{"formula": "Bi2ScS4Cl", "sg": "#12", "xc": "r2SCAN+rVV10", "bulk modulus [GPa]": 48}
{"formula": "CdRuO4", "sg": "#13", "xc": "r2SCAN meta-GGA", "bulk modulus [GPa]": 130}
{"formula": "AcTiO3", "sg": "#221", "xc": "r2SCAN meta-GGA", "bulk modulus [GPa]": 184}
{"formula": "Y4O4S3", "sg": "#38", "xc": "r2SCAN meta-GGA", "bulk modulus [GPa]": 102}
{"formula": "Lu3Sb2S", "sg": "#164", "xc": "r2SCAN meta-GGA", "bulk modulus [GPa]": 76}
{"formula": "CaPdSn", "sg": "#62", "xc": "r2SCAN+rVV10", "bulk modulus [GPa]": 77}
{"formula": "Cd6MnO8", "sg": "#225", "xc": "r2SCAN meta-GGA", "bulk modulus [GPa]": 140}
{"formula": "GdMo2SiC", "sg": "#63", "xc": "r2SCAN meta-GGA", "bulk modulus [GPa]": 175}
{"formula": "CaHf5O11", "sg": "#63", "xc": "r2SCAN meta-GGA", "bulk modulus [GPa]": 160}
{"formula": "PtS2", "sg": "R-3m", "xc": "r2SCAN+rVV10", "bulk modulus [GPa]": 48}
{"formula": "Pd5Au3", "sg": "#21", "xc": "r2SCAN meta-GGA", "bulk modulus [GPa]": 172}
{"formula": "Mg2Sn3O8", "sg": "#212", "xc": "r2SCAN meta-GGA", "bulk modulus [GPa]": 110}
{"formula": "θ-Fe4Al13", "xc": "r2SCAN meta-GGA", "bulk modulus [GPa]": 127}
{"formula": "Zr3PtC", "sg": "Cmcm", "xc": "r2SCAN meta-GGA", "bulk modulus [GPa]": 164}
{"formula": "Ti3Tc2Sn", "sg": "#123", "xc": "r2SCAN meta-GGA", "bulk modulus [GPa]": 172}
{"formula": "NiHf2N2", "sg": "#139", "xc": "r2SCAN meta-GGA", "bulk modulus [GPa]": 258}
{"formula": "AuSbTe", "sg": "C2/c", "xc": "r2SCAN+rVV10", "bulk modulus [GPa]": 38}
{"formula": "Sc2CoAl8", "sg": "#123", "xc": "r2SCAN meta-GGA", "bulk modulus [GPa]": 103}
{"formula": "Na4Mn5O12", "sg": "C2/c", "xc": "r2SCAN meta-GGA", "bulk modulus [GPa]": 124}
{"formula": "Gd3GaO", "sg": "#62", "xc": "r2SCAN meta-GGA", "bulk modulus [GPa]": 81}
{"formula": "rock-salt cerium monoxide", "xc": "r2SCAN meta-GGA", "bulk modulus [GPa]": 123}
{"formula": "Ca2La2MgTi3O12", "sg": "#2", "xc": "r2SCAN+rVV10", "bulk modulus [GPa]": 180}
{"formula": "Ca5Rh2", "sg": "C2/c", "xc": "r2SCAN meta-GGA", "bulk modulus [GPa]": 37}
{"formula": "Mn7(PO4)6", "sg": "P-1", "xc": "r2SCAN meta-GGA", "bulk modulus [GPa]": 75}